DFT results

We ran DFT-r2SCAN on hexagonal Al<sub>6</sub>MnSi<sub>2</sub> [P-62m, No. 189] and found that its shear modulus is 52 GPa and its tensile modulus is 131 GPa.
We ran DFT-PBEsol on C15 ScAl2 [Fd-3m] and found that its shear modulus is 75 GPa and its tensile modulus is 177 GPa.